Simulation summary

Task: estimate the GGA-PBEsol result for diffusion of the Ir vacancy along the metastable form of the coincidence interface of IrAl(110) with O-terminated α-quartz SiO2(0001) (lattices matched 10:6 by surface cells, in-plane rotation 0°, SiO2 lattice strained to fit by 1.4% and -0.6%) (remark: the same calculation in r2SCAN missed its lab check; an idealized interface; the clean interface may be only metastable).
Answer: segregation energy of the defect from the IrAl lattice interior (negative = trapped at the boundary) -0.91 eV

Q: What does r²SCAN give for Ir self-interstitial diffusion along the Σ3 (111)[1-10] symmetric tilt GB in CsCl-type IrAl (remark: not checked against measurements)?
A: The segregation energy of the defect from the IrAl lattice interior (negative = trapped at the boundary) is -8.91 eV.